DFT-r2SCAN run on amorphous Ga2O3, Ga atom (with a share of the trapped electrons; neighbours O at 1.89, 1.95 and 2.00 Å; nearest metal Ga at 2.48 Å; 1.83 Å from the defect) at an O vacancy holding one H (charge -1; as H on metal; the missing O was bonded to 3 Ga; nearest metals Ga at 1.5 Å, Ga at 1.8 Å, Ga at 2.2 Å, Ga at 3.3 Å and Ga at 3.4 Å) (remark: not checked against measurements; a learned potential made the glass; metals trap two of the electrons; without the cell's charged background, about 0.2 eV higher per unit of positive charge; with the core hole its sign may differ) finished: initial-state Ga 1s core-level shift (CLS) from the mean Ga binding energy in the defect-free film = -0.19 eV, initial-state Ga 1s core-level binding energy shift relative to the same atom in the defect-free structure = -0.45 eV
DFT-r2SCAN run on amorphous Ga-Zn oxide (Ga:Zn = 5:1), Ga atom (bonded to 5 O; 3.08 Å from the defect) at interstitial H (charge -1; as H on metal; nearest metals Ga at 1.6 Å, Ga at 2.6 Å, Ga at 2.7 Å, Ga at 2.8 Å and Zn at 2.9 Å) (remark: not checked against measurements; a learned potential made the glass; usually not the lowest form at this charge; without the cell's charged background, about 0.2 eV higher per unit of positive charge; with the core hole its sign may differ) finished: initial-state Ga 1s core-level shift (CLS) from the mean Ga binding energy in the defect-free film = -0.07 eV, initial-state Ga 1s core-level binding energy shift relative to the same atom in the defect-free structure = -0.07 eV
DFT-r2SCAN run on amorphous In-Ga oxide (In:Ga = 1:5), Ga atom (bonded to 4 O; 2.60 Å from the defect) at interstitial H (charge +1; as a hydroxyl; nearest metals Ga at 2.5 Å, Ga at 2.6 Å, In at 2.8 Å, Ga at 2.8 Å and In at 2.9 Å) (remark: not checked against measurements; a learned potential made the glass; without the cell's charged background, about 0.2 eV higher per unit of positive charge; with the core hole its sign may differ) finished: initial-state Ga 1s core-level shift (CLS) from the mean Ga binding energy in the defect-free film = 0.11 eV, initial-state Ga 1s core-level binding energy shift relative to the same atom in the defect-free structure = 0.11 eV
DFT-r2SCAN run on amorphous In-Ga-Zn oxide (In:Ga:Zn = 2:3:1), Ga atom (bonded to 4 O; 2.86 Å from the defect) at interstitial H (charge +1; as a hydroxyl; nearest metals Ga at 2.3 Å, Ga at 2.5 Å, Ga at 2.5 Å, Ga at 2.9 Å and Zn at 3.0 Å) (remark: not checked against measurements; a learned potential made the glass; includes a lasting rearrangement of the glass; without the cell's charged background, about 0.2 eV higher per unit of positive charge; with the core hole its sign may differ) finished: initial-state Ga 1s core-level shift (CLS) from the mean Ga binding energy in the defect-free film = 0.23 eV, initial-state Ga 1s core-level binding energy shift relative to the same atom in the defect-free structure = -0.01 eV
DFT-r2SCAN run on amorphous In-Ga-Zn oxide (In:Ga:Zn = 1:4:1), Ga atom (neighbours O at 1.83, 1.87 and 1.88 Å; H at 1.60 Å; nearest metal Ga at 3.04 Å; 1.6 Å from the defect) at an O vacancy holding one H (charge -1; as H on metal; the missing O was bonded to 1 In, 1 Ga and 1 Zn; nearest metals Ga at 1.7 Å, In at 2.0 Å, Zn at 2.2 Å, Ga at 3.2 Å and Ga at 3.7 Å) (remark: not checked against measurements; a learned potential made the glass; metals trap two of the electrons, and in HSE06 such forms are almost never as stable as charge +1; without the cell's charged background, about 0.2 eV higher per unit of positive charge; with the core hole its sign may differ) finished: initial-state Ga 1s core-level shift (CLS) from the mean Ga binding energy in the defect-free film = 0.42 eV, initial-state Ga 1s core-level binding energy shift relative to the same atom in the defect-free structure = 0.35 eV